Within Ziman's formula (on r²SCAN's electron-phonon coupling, with PBEsol's spin-orbit correction), hexagonal ordered Ta0.5Nb0.5N (No. 187) (spin-orbit: if heavy) is found to have a phonon-limited temperature coefficient of resistivity α (300 K) of 0.501 % per K.
Within Ziman's formula (on r²SCAN's electron-phonon coupling, with PBEsol's spin-orbit correction), zeta-Fe2N-type W2C is found to have a phonon-limited temperature coefficient of resistivity α (300 K) of 0.380 % per K.
Within Ziman's formula (on r²SCAN's electron-phonon coupling, with PBEsol's spin-orbit correction), orthorhombic Sc3HfN4 (No. 65) is found to have a phonon-limited temperature coefficient of resistivity α (300 K) of 0.525 % per K.
trigonal HfNb2C3 (No. 164) (spin-orbit: if heavy) was studied in Ziman's formula (on r²SCAN's electron-phonon coupling, with PBEsol's spin-orbit correction), where its phonon-limited temperature coefficient of resistivity α (300 K) equals 0.423 % per K.
Within Ziman's formula (on r²SCAN's electron-phonon coupling, with PBEsol's spin-orbit correction), hexagonal Hf2BeB3 (No. 187) (spin-orbit: if heavy) is found to have a phonon-limited temperature coefficient of resistivity α (300 K) of 0.486 % per K.
Within Ziman's formula (on r²SCAN's electron-phonon coupling, with PBEsol's spin-orbit correction), orthorhombic Zr3SnO (No. 63) is found to have a phonon-limited temperature coefficient of resistivity α (300 K) of 0.372 % per K.
hexagonal HfBeB (No. 187) (spin-orbit: if heavy) was studied in Ziman's formula (on r²SCAN's electron-phonon coupling, with PBEsol's spin-orbit correction), where its phonon-limited temperature coefficient of resistivity α (300 K) equals 0.462 % per K.
AlB2-type HfB2 (No. 191) (spin-orbit: if heavy) was studied in Ziman's formula (on r²SCAN's electron-phonon coupling, with PBEsol's spin-orbit correction), where its phonon-limited temperature coefficient of resistivity α (300 K) equals 0.500 % per K.